Simulation summary

formula	system	theory	remark	thermochemical onset at 0 K [eV]
gas-phase dissociative electron attachment e⁻ + PhEt → Ph + C2H5⁻	parent molecule: ethylbenzene	ωB97M-V//ωB97X-D3(BJ)	not checked against measurements	4.59
electron-impact ion-pair formation from gas-phase SiFBr giving SiBr⁺ and F⁻	-	CCSD(T)//ωB97X-D3(BJ)	not checked against measurements	10.18